First-principles data

ordered In0.2Al0.8P (space group I-4) / PBEsol / formation energy from the elements -0.5 eV per atom
BeZn3S4 (space group P-43m) / PBEsol+D3(BJ) / formation energy from the elements -0.9 eV per atom